ωB97M-V/C-PCM//B3LYP-D4 gives the silicon nitride wet-etch step in which aqueous HF with acetic acid breaks the Si-N bond of the model cluster Si(NHSiH<sub>3</sub>)<sub>2</sub>F-NHSiH<sub>3</sub> (3 more waters included explicitly, 1 mol dm⁻³ etchant with its components already associated, proceeds associatively) (remark: this method missed its lab check; the change with temperature is unreliable; ωB97M-V's Si-N barriers are far below those from measured etch rates) a base-10 logarithm of the per-bond Eyring rate in s⁻¹ at 80 °C and a pre-associated etchant concentration of 1 mol L⁻¹ of 2.5.
DD-RSH-CAM gives a N-on-O substitution in wurtzite ZnO (remark: the host's gap may be too wide; this method missed its lab check) a (+1/0) charge transition level above the VBM of 1.56 eV, a (+1/0) charge transition level below the CBM of 2.38 eV, a (0/-1) charge transition level above the VBM of 2.52 eV and a (0/-1) charge transition level below the CBM of 1.42 eV. As measured, ZnO (P63mc) has a defect level above the valence band of 180 meV (for N, acceptor, photoluminescence).
transition-state theory on r²SCAN-D4//PBE0-D3(BJ) gives the gas-phase reaction B(OiPr)3 + H2S → B(OiPr)2(SH) + iPrOH (remark: not checked against measurements; the barrier from the reactants' complex may be much higher) a log10 of the rate per molecule in s⁻¹ at a co-reactant partial pressure of 100 Pa and 200 °C of -9.0, a log10 of the rate per molecule in s⁻¹ at a co-reactant partial pressure of 100 Pa and 300 °C of -7.1 and a log10 of the rate per molecule in s⁻¹ at a co-reactant partial pressure of 100 Pa and 400 °C of -5.7.
r²SCAN + T-matrix and Boltzmann transport gives Mo at an interstitial site in zinc-blende GaAs (neutral charge state) (remark: this method missed its lab check) a κ<sub>L</sub> at 300 K with 1 × 10¹⁷ defects/cm³ of 42.5 W/(m K), a lattice thermal conductivity κ<sub>L</sub> (300 K, 1e18 defects/cm³) of 41.8 W/(m K), a phononic thermal conductivity at 300 K with 1 × 10¹⁹ defects per cubic centimetre of 36.8 W/(m K), a lattice thermal conductivity at 300 K for a defect concentration of 1 × 10²⁰ cm⁻³ of 21.6 W/(m K) and a lattice thermal conductivity (LTC) with 1 × 10^21 defects/cm^3 at T = 300 K of 8.85 W/(m K).
optB88-vdW//r²SCAN+rVV10 predicts that H2O adsorbed on a full inhibitor layer of pivalic acid (bound by tBuCOOH + OH* → C5H9O2* + H2O; 3.3 per nm²) on amorphous HfO2 with 6.7 OH per nm² (1.19 nm² cell) (remark: r2SCAN+rVV10 missed its lab check on layers' densities and losses; one patch of a glass that a learned potential made) has a molecular adsorption energy, E(surface + molecule) − E(surface) − E(molecule) of -0.76 eV.
rev-vdW-DF2 gives Al(dmap)(CH3) adsorbed on Cu(111) (dmap: 1-dimethylamino-2-propoxide) (remark: this method missed its lab check) a formation energy referenced to solid Al and gas-phase CH<sub>4</sub>, H<sub>2</sub>O, NH<sub>3</sub> and H<sub>2</sub> of 2.50 eV.
ωB97M-V/SMD//B3LYP-D4 gives Si–N bond cleavage by HF together with H<sub>3</sub>O⁺ in the silicon nitride cluster model SiF<sub>3</sub>-NHSiH<sub>3</sub> in aqueous solution (3 more waters included explicitly, 1 mol dm⁻³ etchant with its components already associated, proceeds associatively) (remark: this method missed its lab check; the vibrations don't confirm a saddle) a ΔE<sub>elec</sub> of TS1 (Si–F formation, H transfer) vs. separated reactants of -25.8 kJ/mol.
transition-state theory on optB88-vdW//r²SCAN+rVV10 gives the reaction [C4H9O3P]H* + Mo(NtBu)2(NMe2)2 → [C4H9O3P]Mo(NtBu)2(NMe2)* + HNMe2 (Mo(NtBu)2(NMe2)2 = bis(tert-butylimido)bis(dimethylamido)molybdenum) at a full inhibitor layer of butylphosphonic acid (bound by BuPO3H2 + OH* → PC4H10O3* + H2O; 5.4 per nm²) on OH-terminated amorphous Al<sub>2</sub>O<sub>3</sub> (7.2 OH nm⁻²) (at a gas pressure of 10 Pa, in a 1.11 nm² simulation cell) (remark: not checked against measurements; a chelated product may be lower; crowded by its periodic images; one patch of a glass that a learned potential made; the reference layer relaxed to a lower form; the slab has a lower form; with estimated vibrations) a log10(r<sub>net</sub> / s⁻¹) per site at 150 °C, competing reactions neglected of -3.7, a log10(r<sub>net</sub> / s⁻¹) per site at 250 °C, competing reactions neglected of -3.6 and a log10(r<sub>net</sub> / s⁻¹) per site at 350 °C, competing reactions neglected of -3.6.
ωB97X-D3(BJ) gives gaseous Ta(O)Me2⁻ (singlet, anion of: dimethyloxotantalum) a Ta–O separation of 1.737 angstrom, a Ta–C interatomic distance (central atom to ligand) of 2.194 angstrom, a bond angle ∠(C–Ta–C) of 132 °, a narrowest C–Ta–O angle of 111 ° and a maximum C–Ta–O valence angle of 112 °.
transition-state theory on r²SCAN-D4//PBE0-D3(BJ) predicts that the gas-phase reaction SiPh(OMe)3 + HF → SiF(OMe)3 + C6H6 (remark: not checked against measurements; the barrier from the reactants' complex may be much higher) has a log10 of the rate per molecule in s⁻¹ at a co-reactant partial pressure of 100 Pa and 200 °C of -8.7, a log10 of the rate per molecule in s⁻¹ at a co-reactant partial pressure of 100 Pa and 300 °C of -6.8 and a log10 of the rate per molecule in s⁻¹ at a co-reactant partial pressure of 100 Pa and 400 °C of -5.5.
r²SCAN with HSE06 band edges + a polaron self-interaction correction gives P at an interstitial site in rutile TiO<sub>2</sub> (space group No. 136) (best-case growth conditions for incorporation, μ_P = 0 eV with the elemental standard state as zero) (remark: a lower state may be missing; not checked against measurements) a formation energy in the +4 charge state with the Fermi level at the valence band maximum of -10.20 eV.
r²SCAN ΔSCF predicts that a Rh-on-Hf substitution in HfZrO<sub>4</sub> (space group No. 7) (polar orthorhombic phase, Hf and Zr in alternate (001) planes, charge -3, atom: Zr with 7 O at 2.07 to 2.32 Å and 1 Rh at 2.74 Å, 2.7 Å from the defect) (remark: such values missed their lab check, which had only other elements) has a Zr 3d core-level shift relative to the perfect crystal of -0.88 eV, an initial-state contribution to the Zr 3d core-level shift relative to the perfect crystal of -0.58 eV and a final-state relaxation contribution to the Zr 3d BE shift from the perfect-lattice value of -0.30 eV.